First-principles data

Compound; Symmetry; Method; Remark; Formation energy [eV/atom]
PtTaNbTe6; Cm; rev-vdW-DF2; doubtful: it includes the strain energy of another functional's geometry; -0.3
MgInN; P4/nmm; rev-vdW-DF2; -; -0.3
GaAlSb2; P63mc; HSE06+D3(BJ); doubtful: it includes the strain energy of another functional's geometry; 0.1
BaMgAgGa; R3m; PET-OMAD-S (machine-learned potential); -; -0.2
In4GaScAs6; Pmm2; vdW-DF; doubtful: it includes the strain energy of another functional's geometry; -0.3
Mn5Cu; Cmmm; DFT-PBEsol; -; 0.1
W2Ru5Ni; Amm2; PET-OMat-S (machine-learned potential); -; -0.1
Hf2MoPb; P4/mmm; OFR2; -; -0.1
SbSO; I4/mmm; SevenNet-l3i5 (machine-learned potential); -; -0.7
CsAu2PO4; I-42m; SevenNet-0 (machine-learned potential); -; -1.2
Cr2TiTaN4; Cm; vdW-DF-cx; doubtful: it includes the strain energy of another functional's geometry; -1.3
GeH3BCl5NSi; P21/m; MACE-MPA-0+D3(BJ) (machine-learned potential); -; -0.9
LiTa3O8; P21/c; DFT-PBEsol; -; -2.8
KIrS2; P63/mmc; SCAN; -; -0.9
Ba2AgIn4Al3; P-4m2; DFT-HSE06; -; -0.3
ordered BaS0.25Se0.75; R-3m; DFT (LDA); doubtful: it includes the strain energy of another functional's geometry; -2.1
Ti8SiC3; R-3m; DFT-PBEsol; -; -0.5
CaMg2Co; Cmcm; vdW-DF2; -; -0.1
NbGaF3; Pm-3m; SCAN; -; -1.7
Ru2Rh2Co; R3m; DFT-PBEsol; -; 0.1
PbPdPt2O6; Cmmm; MACE-MPA-0 (machine-learned potential); -; -0.8
Zr3Pd; Pm-3n; DFT (LDA); doubtful: it includes the strain energy of another functional's geometry; -0.3
Co2NiSi2; R3m; DFT-r2SCAN; doubtful: it includes the strain energy of another functional's geometry; -0.3
CaLaAuCu; F-43m; SCAN+rVV10; -; -0.6